Crystal; System; Theory; Remark; ⟨τ_ph-def⁻¹⟩ at 2 THz [ns⁻¹]; ⟨τ_ph-def⁻¹⟩ at 3 THz [ns⁻¹]; ⟨τ_ph-def⁻¹⟩ at 4 THz [ns⁻¹]; ⟨τ_ph-def⁻¹⟩ at 6 THz [ns⁻¹]; ⟨τ_ph-def⁻¹⟩ at 8 THz [ns⁻¹]; ⟨τ_ph-def⁻¹⟩ at 12 THz [ns⁻¹]
4H-SiC; Rh incorporated on the C sublattice, 4H polytype, quasi-cubic (k) C site, charge +1, no free-carrier scattering, 1e20 defects/cm³; PBEsol (partly with r2SCAN force constants) + T-matrix and Boltzmann transport; "the same calculation in r2SCAN missed its lab check on dopants that give free carriers; the defect's scattering is probably a little low; from a small supercell, whose images affect the defect strongly"; 7.1; 36; 460; 64; 130; 170